When a surface Zn atom (bonded to 4 O; 1.2 Å below the adsorbate-free surface's top heavy atom; one of 2 alike) beside the adsorbed product of the step O-H* + In(acac)3 → O-In(acac)2* + Hacac on hydroxylated wurtzite ZnO(0001) (5.6 bridging OH/nm²) (at a coverage of 0.92/nm²) is calculated with r2SCAN+rVV10 (remark: the slab has an unscreened polarization field; the product may have lower forms), the shortest Zn–O bond length is 1.98 angstrom and the largest bond length d(Zn–O) is 2.06 angstrom.